First-principles data

When MnW2B4 (Immm) is calculated with r2SCAN with spin-orbit coupling, self-consistent, the self-consistent r2SCAN magnetocrystalline anisotropy constant K is 1.48 MJ/m³ and the magnetocrystalline anisotropy energy per magnetic site in r2SCAN with self-consistent spin-orbit coupling is 0.614 meV.

When Tl3Mn2As2 (I4/mmm) is calculated with r2SCAN with spin-orbit coupling, self-consistent, the self-consistent r2SCAN magnetocrystalline anisotropy constant K is 0.17 MJ/m³ and the magnetocrystalline anisotropy energy per magnetic site in r2SCAN with self-consistent spin-orbit coupling is 0.089 meV.